- LaSbO4 (lanthanum orthoantimonate) in No. 88: r2SCAN0 calculated band gap 5.72 eV
- Ga4PAs2Sb in I-4: PBEsol calculated band gap 0.39 eV
- Be2MgN2 in No. 164, (10-11) slab, 11.4 Å slab: HISS calculated band gap 4.14 eV
- Bi2Sb4SeTe8 in No. 8, isolated sheet, number of layers: 2: r2SCAN+D3(BJ) calculated band gap 0.67 eV
- Al5Ru3 in No. 123: PBEsol+DMFT calculated band gap 0.00 eV
- Sc2ZrZn in P4/mmm, (110) surface, 9.0 Å film: PBEsol calculated band gap 0.00 eV
- Ag3AuBa3, (100)-cut slab, slab thickness of about 11 Å, indexed in the ordered cell, Ag atoms nearest the surface replaced with Cd: optPBE-vdW calculated band gap 0.00 eV
- AlAgZr in No. 63, (001) slab, 10.8 Å slab: HSE06 calculated band gap 0.00 eV
- PtTiGe2 in No. 26, (010) slab, 6.4 Å slab: r2SCAN calculated band gap 0.00 eV
- Zn2Ba4AsP3 in No. 1: r2SCAN0 calculated band gap 1.58 eV
- SrMg5Pd2 in Immm: r2SCAN calculated band gap 0.00 eV
- marcasite-type nickel diselenide, (100) slab, 9.7 Å slab: HSE06 calculated band gap 0.00 eV